First-principles data

We ran r2SCAN meta-GGA on TiRhPdAg (Pmmm) and found that its density is 10.10 g/cc, its average distance from each atom to its closest neighbor is 2.682 Å, its a is 3.633 Å, its b-axis length is 3.946 Å, its c is 4.186 Å and its average Ti-site bond length (12 nearest neighbors) is 2.777 Å.